Simulation summary

Q: What does r2SCAN give for GaAl4Sb5 [I-4]?
A: The mh* (harmonic average over directions) is 0.177 m_0.

Task: estimate the LDA result for BaZnOSe [P3m1] (remark: doubtful).
Answer: mh* (harmonic average over directions) 0.863 m_0

Q: What does r2SCAN+D4 give for Hg2Be4S3Se3 [P3m1]?
A: The mh* (harmonic average over directions) is 0.695 m_0.

Q: What does r2SCAN give for CoSn2I6 [C2/m]?
A: The mh* (harmonic average over directions) is 0.450 m_0 and the largest local magnetic moment (spin contribution) is 2.534 μB.

Q: What does LDA give for KMgRhCl6 [P312] (remark: doubtful)?
A: The mh* (harmonic average over directions) is 3.927 m_0.

Task: estimate the MS-PBEl result for CaCdBr2 [R-3m] (remark: doubtful: it relaxed to a cell whose proportions differ from the given one's by over 8%).
Answer: mh* (harmonic average over directions) 0.927 m_0

Q: What does rev-vdW-DF2 give for HfTi2C3 [P3m1] (remark: doubtful)?
A: The mh* (harmonic average over directions) is 0.905 m_0.

Q: What does r2SCAN give for Ra3CaO4 [Cmmm] (remark: doubtful)?
A: The mh* (harmonic average over directions) is 0.984 m_0.

Task: estimate the HSE06 result for Cs3La2ScS6 [Cm] (remark: doubtful).
Answer: mh* (harmonic average over directions) 0.856 m_0

Task: estimate the BEEF-vdW result for Ge2SO3 [Cm] (remark: doubtful).
Answer: mh* (harmonic average over directions) 0.540 m_0

Task: estimate the TASK result for TaNbO2I4 [Cm] (remark: doubtful).
Answer: mh* (harmonic average over directions) 1.368 m_0

Q: What does PBEsol give for SrK2SiS3Se [P1]?
A: The mh* (harmonic average over directions) is 1.350 m_0.

Q: What does r2SCAN give for RbNaMg2P2 [P4mm] (remark: doubtful)?
A: The mh* (harmonic average over directions) is 0.755 m_0.

Task: estimate the LDA result for ScAl4Sb5 [I-4].
Answer: mh* (harmonic average over directions) 0.458 m_0

Q: What does PBEsol give for CaPbSe2 [R-3m]?
A: The mh* (harmonic average over directions) is 0.266 m_0, the GH is 30.16 GPa, the polycrystalline Young's modulus (Hill) is 76.01 GPa, the C11 is 88.26 GPa and the C12 is 27.44 GPa.

Task: estimate the PBEsol result for InGaB2N4 [R3m].
Answer: mh* (harmonic average over directions) 0.519 m_0, GH 54.01 GPa, polycrystalline Young's modulus (Hill) 149.5 GPa, C11 246.3 GPa and C12 214.6 GPa